First-principles data

Formula; Symmetry; Case; Theory; Remark; Result
YTiNO2; I212121; C substituting for N, 1 in 8; PBEsol; -; calculated gap between filled and empty levels 0.041 eV
WSSe; -; substitutional antimony impurity at the tungsten site (Sb_{W}) (next to 4 S and 2 Se) in a sheet, x_Sb = 12.5%; GFN1-xTB (tight binding); -; calculated gap between filled and empty levels 0.000 eV
CdHgSSe; P3m1, #156; substitutional tellurium impurity at the sulfur site (Te_{S}) (next to 4 Cd), substituted fraction x = 1/9; BEEF-vdW; -; calculated gap between filled and empty levels 0.000 eV
NaBa3SbO6; R-3c, #167; neutral missing sodium atom (v_{Na}), 44-atom host supercell; DD-PBE0; -; "calculated gap between filled and empty levels 0.000 eV; net spin moment of the cell 1 μB; largest spin moment on one atom 0.115 μB"
monoclinic lanthanum tantalate; -; substitutional europium impurity at the lanthanum site (Eu_{La}), substituted fraction x = 1/4; HSE06; -; "calculated gap between filled and empty levels 3.424 eV; net spin moment of the cell 6 μB; largest spin moment on one atom 5.883 μB"
ordered Hf0.75Zr0.25O2; Pm, #6; substitutional nitrogen impurity at the oxygen site (N_{O}) (site 2 of 8), substituted fraction x = 1/16; DD-RSH-CAM; -; "calculated gap between filled and empty levels 3.486 eV; net spin moment of the cell 1 μB; largest spin moment on one atom 0.773 μB"
La4Ti3O12; R-3, #148; substitutional gold impurity at the titanium site (Au_{Ti}) (site 1 of 2), substituted fraction x = 1/6; rMS-RPBEl; -; calculated gap between filled and empty levels 0.609 eV
Ti3Ni4As4; I-42m, #121; neutral nickel on the titanium site (Ni_{Ti}) (site 2 of 2), 33-atom host supercell; r2SCAN+rVV10; -; calculated gap between filled and empty levels 0.000 eV
Na2BiInSe4; P2/m, #10; substitutional lead impurity at the sodium site (Pb_{Na}) (site 2 of 2), x_Pb = 25%; PBEsol; -; calculated gap between filled and empty levels 0.000 eV
In8N3As5; Pmm2, #25; neutral missing indium atom (v_{In}) (site 2 of 5), 32-atom host supercell; PBE0; doubtful: the moment doesn't fit the electron count, so bands are partly filled on this k-mesh; "calculated gap between filled and empty levels 0.000 eV; net spin moment of the cell 2 μB; largest spin moment on one atom 0.807 μB"
Cu5Si10Ge2P13; Cm; far pair; r2SCAN-L; -; calculated gap between filled and empty levels 0.110 eV
Ba2MnO3; C2/c; La substituting for Ba (site 2 of 2), 1 in 8; HSE06; not the ground state; "calculated gap between filled and empty levels 0.980 eV; net spin moment of the cell 19 μB; largest spin moment on one atom 4.119 μB"
In4Ga4As3Sb5; Cm, #8; substitutional selenium impurity at the antimony site (Se_{Sb}) (site 1 of 4), x_Se = 20%; LDA; -; calculated gap between filled and empty levels 0.000 eV
HgCoC4N4Se4; P1, #1; substitutional oxygen impurity at the nitrogen site (O_{N}), substituted fraction x = 1/8; PBEsol; -; calculated gap between filled and empty levels 0.042 eV
CuHgF5; C2/m; -; SCAN0; -; "calculated gap between filled and empty levels 3.520 eV; largest spin moment on one atom 1.316 μB"
Mn2CoAl; F-43m; Li substituting for Co, 1 in 8; PBEsol; doubtful; calculated gap between filled and empty levels 0.091 eV
In6N5As; Cm, #8; -; HSE06; -; calculated gap between filled and empty levels 0.029 eV
Bi4Si3O12; I-43d; Re substituting for Si, 1 in 6; revM11; -; "calculated gap between filled and empty levels 7.524 eV; net spin moment of the cell 1 μB; largest spin moment on one atom 0.893 μB"
Hf2C; Fd-3m; Nb substituting for Hf, 1 in 32; HSE06; -; calculated gap between filled and empty levels 0.000 eV
Ga4Al2P3Sb3; P3m1, #156; -; LDA; -; calculated gap between filled and empty levels 0.000 eV
ordered Mg0.25Zn0.75O; Cc, #9; neutral zinc interstitial (Zn_{i}), 32-atom host supercell; PBEsol+U; -; calculated gap between filled and empty levels 0.928 eV
magnesium cyanamide (MgCN2); R-3m, #166; substitutional molybdenum impurity at the magnesium site (Mo_{Mg}), substituted fraction x = 1/13; r²SCAN; doubtful: the run may have ended in a false, metastable or unconverged electronic or spin state; calculated gap between filled and empty levels 0.000 eV
K2Li2ZrTe4; C222; Nb substituting for Zr, 1 in 4; HSE06; -; "calculated gap between filled and empty levels 1.290 eV; net spin moment of the cell 1 μB; largest spin moment on one atom 0.735 μB"
YSc7N8; P4/mmm, #123; substitutional carbon impurity at the nitrogen site (C_{N}) (site 3 of 5), x_C = 12.5%; LDA; -; calculated gap between filled and empty levels 0.000 eV
In3Ga2As3Sb2; I-4m2, #119; neutral missing gallium atom (v_{Ga}), 30-atom host supercell; r²SCAN; -; calculated gap between filled and empty levels 0.000 eV
HfPt2SSe5; P3m1, #156; substitutional tellurium impurity at the selenium site (Te_{Se}) (site 5 of 5), substituted fraction x = 1/20; HSE06+D3(BJ); -; calculated gap between filled and empty levels 0.000 eV
ordered Sn0.6Ge0.4Se2; P-1, #2; neutral tin interstitial (Sn_{i}), 30-atom host supercell; HSE06+D3(BJ); -; calculated gap between filled and empty levels 0.000 eV
Ba2Sc2O5; Pbam, #55; substitutional phosphorus impurity at the oxygen site (P_{O}) (site 2 of 3), substituted fraction x = 1/20; PBEsol; -; calculated gap between filled and empty levels 0.680 eV
hexagonal-diamond germanium; -; -; MS-PBEl; -; calculated gap between filled and empty levels 0.020 eV
Ca2MnWO6; P21/c; Nb substituting for W, 1 in 4; PBE0-1/3; not the ground state; "calculated gap between filled and empty levels 3.479 eV; net spin moment of the cell 19 μB; largest spin moment on one atom 4.414 μB"
2H-molybdenum disulfide; -; substitutional palladium impurity at the molybdenum site (Pd_{Mo}), substituted fraction x = 1/18; rev-vdW-DF2; -; calculated gap between filled and empty levels 0.032 eV
Bi2Sb2S3; R-3m, #166; -; HSE06+D3(BJ); -; calculated gap between filled and empty levels 0.089 eV